Computed values

| Compound | Space group | Method | Remark | Result |
|---|---|---|---|---|
| LaZn2PN4 | #121 | r²SCAN | signs depend on the cell's orientation | second-harmonic coefficient (d14) -9.14 pm/V |
| CaBiGaB2O7 | #35 | r²SCAN | signs depend on the cell's orientation | second-harmonic coefficient (d31) 1.90 pm/V; second-harmonic coefficient (d33) -0.50 pm/V; second-harmonic coefficient (d32) -0.36 pm/V |
| layered perovskite Ca2Nb2O7 | #4 | r²SCAN | signs depend on the cell's orientation | second-harmonic coefficient (d22) -6.89 pm/V; second-harmonic coefficient (d16) -2.10 pm/V; second-harmonic coefficient (d23) -0.85 pm/V; second-harmonic coefficient (d14) -0.01 pm/V |
| KSn4(PO4)3 | R3c | r²SCAN | signs depend on the cell's orientation | second-harmonic coefficient (d31) -1.28 pm/V; second-harmonic coefficient (d33) 0.27 pm/V; second-harmonic coefficient (d22) -0.03 pm/V |
| LaYCu2O2Se2 | #99 | r²SCAN | signs depend on the cell's orientation | second-harmonic coefficient (d31) -4.42 pm/V; second-harmonic coefficient (d33) -0.65 pm/V |
| half-Heusler ScNiSb | - | r²SCAN | signs depend on the cell's orientation | second-harmonic coefficient (d14) -144 pm/V |
| Zn(IO3)(OH) | #9 | r²SCAN | signs depend on the cell's orientation | second-harmonic coefficient (d33) -3.17 pm/V; second-harmonic coefficient (d32) -2.60 pm/V; second-harmonic coefficient (d31) -0.97 pm/V; second-harmonic coefficient (d12) -0.58 pm/V; second-harmonic coefficient (d11) 0.49 pm/V; second-harmonic coefficient (d13) 0.44 pm/V |
| SrCaMgSi2O7 | #4 | r²SCAN | signs depend on the cell's orientation | second-harmonic coefficient (d23) 0.14 pm/V; second-harmonic coefficient (d22) 0.08 pm/V; second-harmonic coefficient (d16) -0.08 pm/V; second-harmonic coefficient (d14) 0.04 pm/V |